Computed values

| Compound | Space group | Method | Vibrational free energy (50 K) [meV/atom] | Vibrational free energy (100 K) [meV/atom] | Vibrational free energy (200 K) [meV/atom] | Vibrational free energy (298 K) [meV/atom] | Vibrational free energy (600 K) [meV/atom] | Vibrational free energy (1000 K) [meV/atom] |
|---|---|---|---|---|---|---|---|---|
| Pd9Si2 | Pnma, orthorhombic | DFT-r2SCAN | 30 | 25 | 5 | -26 | -165 | -408 |